DFT results

When ScTiAl$_6$ [No. 225] is calculated with HSE06 (remark: doubtful: it includes the strain energy of another functional's geometry), the excess enthalpy over a mechanical mixture of Pm$\bar{3}$m TiAl$_3$ and Pm$\bar{3}$m ScAl$_3$ is 11.65 meV atom⁻¹.